First-principles data

Crystal	Space group	Case	Functional	Remark	Result
IrCoGa2	P4/mmm	-	TASK	-	total magnetic moment per atom 0.15 μB/atom
Sc3As2Se	P-3m1	-	HSE06	doubtful: it includes the strain energy of another functional's geometry	formation enthalpy -1.72 eV/atom
Ge2SiN4	I-42d	-	HSE06	-	average volume per atom 10.6 Å³ per atom
LaSc3O6	Imm2	biaxial ε∥ = +0.5%, (010) plane	SevenNet-0+D3(BJ) (machine-learned potential)	-	average volume per atom 12.6 Å³ per atom
NbGeO4	Cmmm	-1% biaxial strain in the (001) plane	SCAN	-	density of states within about 0.2 eV of the Fermi energy 0.229 states/eV per atom
LaAg4In	Cmmm	-	r2SCAN	-	density of states within about 0.2 eV of the Fermi energy 0.448 states/eV per atom
sulfuric anhydride	P21/c	-	DD-RSH-CAM	-	calculated smallest valence-to-conduction band gap at the same k-point 10.79 eV
Ag3TlZrS4	P-43m	-	BEEF-vdW	-	minimum optical phonon frequency ω_min at the Γ point (imaginary modes negative) 29.47 cm^-1
BaZnIn	P63/mmc	-	MS-PBEl	doubtful: it includes the strain energy of another functional's geometry	total energy with respect to the C2/m structure 20.77 meV atom⁻¹
Fe7InN2	Fm-3m	biaxial ε∥ = +0.75%, (001) plane	HISS	-	largest local magnetic moment (spin contribution) 3.081 μB
AgI3	R-3m	-	HSE06	-	calculated electronic band gap 1.13 eV
AuAgCl5	C2/m	-	vdW-DF-cx	doubtful: it relaxed to a cell whose proportions differ from the given one's by over 8%	calculated electronic band gap 0.00 eV
MoRh4	I4/mmm	-	r2SCAN+SOC	-	calculated electronic band gap 0.00 eV
Al2Co3	R-3m	-	PET-OMat-S (machine-learned potential)	without LO-TO splitting	highest-frequency Γ mode without LO–TO splitting 374 cm^-1
ordered Hg0.4Zn0.6Te	I-4m2	biaxial ε∥ = -3%, (001) plane	PBEsol	-	energy relative to the unstrained structure 10.15 meV atom⁻¹; avg. in-plane stress (+ = tension) -1.733 GPa
C10H8Cl2AgI2N2	P-1	biaxial ε∥ = -2.4%, (001) plane	v2-sregTM	-	density of states within about 0.4 eV of the Fermi energy 0.109 states/eV per atom